First-principles data

HSE06@PBE run on Cd4SnSiO8 (space group P2/m) finished: calculated band gap = 2.17 eV
r2SCAN-L run on InFeIr2 (space group No. 123), P4/mmm site ordering, fraction of unlike pairs = 67% finished: calculated band gap = 0.00 eV
r2SCAN run on Ba2ScSe4 (space group No. 139) finished: calculated band gap = 0.00 eV
PBEsol run on β-cristobalite SiO2 (space group I-42d) finished: calculated band gap = 5.78 eV [measured: SiO2 (phase not stated): band gap 9.0 eV (indirect)]
PBEsol run on Hf6MnAs2 (space group No. 189) finished: calculated band gap = 0.00 eV
M08-SO run on silver tantalate (AgTaO3) (space group No. 12), at 6 gigapascals finished: calculated band gap = 6.29 eV
HSE06 run on ordered BaSi0.25Ge0.75 (space group No. 8), uniaxial strain ∥ [010]: -1.6% finished: calculated band gap = 0.00 eV
LDA run on RePd2Co (space group No. 139) finished: calculated band gap = 0.00 eV